{"compound": "Pt₃TiNi₂Al₉", "space_group": "R3", "method": "WC", "remark": "doubtful: it includes the strain energy of another functional's geometry", "formation energy referenced to the P3m1 phases of PtNiAl₃ and PtTiAl₃ [meV per atom]": 63.28}
{"compound": "Pt₃Ti₂NiAl₉", "space_group": "R3", "method": "WC", "remark": "doubtful: it includes the strain energy of another functional's geometry", "formation energy referenced to the P3m1 phases of PtNiAl₃ and PtTiAl₃ [meV per atom]": 54.35}